DFT results

surface step CH3NCH2(ads) → CH3NCH(ads) + H(ads) on CsCl-structured RuSi(110) with mixed Ru/Si termination | RPBE//rev-vdW-DF2 (remark: not checked against measurements) | surface reaction energy ΔE, each adsorbate in its own cell 0.00 eV
amorphous SiO2 surface bearing 4.1 OH groups per nm², reaction O-H* + O-SiH2(NHtBu)* → (O)2SiH2* + tBuNH2 (later ligand exchange; following O-H* + SiH2(NHtBu)2 → O-SiH2(NHtBu)* + tBuNH2; the grafted Si is bonded to one O of the surface), 1.45 nm² cell | ωB97M-V//r2SCAN+rVV10 (remark: not checked against measurements; may be largely strain; one patch of a glass that a learned potential made) | net reaction energy to the desorbed, separated products 0.80 eV | reaction energy to the adsorbed products, before desorption 0.04 eV | ΔE_des of the gaseous product 0.75 eV
clean Mo(110) surface, reaction [C5H13O2Si]* + Mo(NtBu)2(NMe2)2 → NMe2* + [C5H13O2Si]Mo(NtBu)2(NMe2)* (Mo(NtBu)2(NMe2)2 = bis(tert-butylimido)bis(dimethylamido)molybdenum) at a full inhibitor layer of trimethoxy(propyl)silane (bound by Si(nPr)(OMe)3 → SiC5H13O2* + CH2O* + ½ H2; 2.0 per nm²), 1.54 nm² cell | rev-vdW-DF2//r2SCAN+rVV10 (remark: not checked against measurements) | ΔE_rxn (separated reactants → adsorbed products) 1.57 eV
pristine NiSi(010) in the Pnma setting, where b is the smallest lattice parameter, reaction Ru(tmm)(CO)3 → Ru(tmm)(CO)2* + CO* (Ru(tmm)(CO)3 = tricarbonyl(trimethylenemethane)ruthenium) at a full inhibitor layer of aniline (bound by aniline → C6H6N* + H*; 2.7 per nm²), 1.13 nm² cell | optB88-vdW//r2SCAN+rVV10 (remark: not checked against measurements; the slab has a lower form) | ΔE_rxn (separated reactants → adsorbed products) 0.32 eV